Calculated properties

AgTa3 [Cmmm], at 8 GPa | r2SCAN | electronic density of states near the Fermi level (within about 0.2 eV): 0.754 states/eV per atom | average electron speed at the Fermi level: 4.225 10⁵ m/s | arithmetic mean of the Voigt and Reuss shear moduli: 66.28 GPa | polycrystalline Young's modulus (Hill): 179.9 GPa | ν_H: 0.357 | aggregate compressional wave velocity V_P: 4.338 km s⁻¹